underdense amorphous InGaZnO₄ of density 5.53 g/cm³, Ga atom (bonded to 4 O; 3.69 Å from the defect) at an O vacancy (charge 0; the missing O was bonded to 1 In, 1 Ga and 1 Zn; nearest metals Ga at 1.5 Å, Zn at 1.7 Å, In at 2.1 Å, Ga at 2.8 Å and Ga at 3.3 Å)
functional: LAK on r2SCAN geometries
remark: such values missed their lab check; a learned potential made the glass
⁷¹Ga quadrupole coupling constant (C_Q): -13.6 MHz